Q: What does r²SCAN+rVV10 give for C16H10HgN4O2 (space group #2)?
A: The principal EFG component V_zz at the Hg site is -80.1 ×10²¹ V/m², the EFG asymmetry parameter η at the Hg site is 0.26, the magnitude of e²qQ/h at the Hg site is 750 MHz and the highest-frequency Hg NQR line is 379 MHz.

Q: What does r²SCAN give for AgIrCl2F4 (space group #12)?
A: The principal EFG component V_zz at the Ag site is 3.70 ×10²¹ V/m², the EFG asymmetry parameter η at the Ag site is 0.77, the principal EFG component V_zz at the Ir site is -23.5 ×10²¹ V/m², the EFG asymmetry parameter η at the Ir site is 0.48, the magnitude of e²qQ/h at the Ir site is 464 MHz and the highest-frequency Ir NQR line is 241 MHz.

Q: What does r²SCAN give for LaIrCuIn5 (space group Imm2)?
A: The principal EFG component V_zz at the Ir site is -1.56 ×10²¹ V/m² and the EFG asymmetry parameter η at the Ir site is 0.80.

Q: What does r²SCAN give for Co4Ni7Pt (space group #2)?
A: The principal EFG component V_zz at the Pt site is -1.98 ×10²¹ V/m² and the EFG asymmetry parameter η at the Pt site is 0.49.

Q: What does r²SCAN give for Li4AlIrO6 (space group #5)?
A: The principal EFG component V_zz at the Ir site is -26.9 ×10²¹ V/m² and the EFG asymmetry parameter η at the Ir site is 0.38.

Q: What does r²SCAN give for Pd14AuSb (space group #38)?
A: The principal EFG component V_zz at the Au site is 15.0 ×10²¹ V/m², the EFG asymmetry parameter η at the Au site is 0.24, the magnitude of e²qQ/h at the Au site is 198 MHz and the highest-frequency Au NQR line is 100 MHz.

Q: What does r²SCAN give for LaPd8Au4 (space group I4/mmm)?
A: The principal EFG component V_zz at the Au site is 12.1 ×10²¹ V/m² and the EFG asymmetry parameter η at the Au site is 0.71.

Q: What does r²SCAN give for ScNiIrSi2 (space group #119)?
A: The principal EFG component V_zz at the Ir site is -3.72 ×10²¹ V/m², the EFG asymmetry parameter η at the Ir site is 0.07, the magnitude of e²qQ/h at the Ir site is 73.3 MHz and the highest-frequency Ir NQR line is 36.7 MHz.

Task: estimate the r²SCAN+rVV10 result for FrAuThTe3 (space group Cmcm).
Answer: principal EFG component V_zz at the Au site -3.60 ×10²¹ V/m², EFG asymmetry parameter η at the Au site 0.01, magnitude of e²qQ/h at the Au site 47.6 MHz and highest-frequency Au NQR line 23.8 MHz

Q: What does r²SCAN+rVV10 give for Ba2Ni2Si (space group R-3m)?
A: The principal EFG component V_zz at the Ba site is -9.31 ×10²¹ V/m², the magnitude of e²qQ/h at the Ba site is 53.2 MHz, the highest-frequency Ba NQR line is 26.6 MHz, the principal EFG component V_zz at the Ni site is 4.18 ×10²¹ V/m², the magnitude of e²qQ/h at the Ni site is 16.4 MHz and the highest-frequency Ni NQR line is 8.19 MHz.

Q: What does r²SCAN+rVV10 give for Rb3KAu2As2 (space group #6)?
A: The principal EFG component V_zz at the Au site is -51.6 ×10²¹ V/m² and the EFG asymmetry parameter η at the Au site is 0.09.

Task: estimate the r²SCAN result for HgAl4O7 (space group #15).
Answer: principal EFG component V_zz at the Hg site -12.0 ×10²¹ V/m², EFG asymmetry parameter η at the Hg site 0.16, magnitude of e²qQ/h at the Hg site 112 MHz and highest-frequency Hg NQR line 56.2 MHz

Task: estimate the r²SCAN result for Cs3PbHg2F9 (space group #164).
Answer: principal EFG component V_zz at the Pb site -0.70 ×10²¹ V/m², principal EFG component V_zz at the Hg site 0.61 ×10²¹ V/m², EFG asymmetry parameter η at the Hg site 0.00, magnitude of e²qQ/h at the Hg site 5.71 MHz and highest-frequency Hg NQR line 2.85 MHz

Q: What does r²SCAN give for Mg4PtBi (space group C2/c)?
A: The principal EFG component V_zz at the Pt site is -30.0 ×10²¹ V/m² and the EFG asymmetry parameter η at the Pt site is 0.25.

Task: estimate the r²SCAN result for Hf2MoIr (space group #123).
Answer: principal EFG component V_zz at the Ir site 29.6 ×10²¹ V/m², EFG asymmetry parameter η at the Ir site 0.00, magnitude of e²qQ/h at the Ir site 584 MHz and highest-frequency Ir NQR line 292 MHz

Task: estimate the r²SCAN result for Zr3IrAu2Al3 (space group #189).
Answer: principal EFG component V_zz at the Ir site -13.3 ×10²¹ V/m² and EFG asymmetry parameter η at the Ir site 0.00